Calculated properties

Compound; Symmetry; System; Functional; Volume [Å³/atom]
CrNb4W; P4/mmm, No. 123; -; DFT (PBEsol); 16.1
TiGeO4; I-4m2; -1% biaxial strain in the (001) plane; rigid-ion Morse (force field); 10.7